Compound  Space group  Case  Method  Remark  Result
MgSb2F8  -  two-dimensional crystal  HSE  -  theoretical largest eigenvalue gap in the neighborhood of the Fermi level 6.646 eV; theoretical E_LUMO − E_HOMO 6.646 eV
Cs2Mn3Te4  Ibam, #72  neutral manganese vacancy (V(Mn)) (site 2 of 2), 36 atoms/cell  HSE  not the ground state; doubtful: the k-mesh, or the interpolation on it, may be too coarse  theoretical largest eigenvalue gap in the neighborhood of the Fermi level 1.741 eV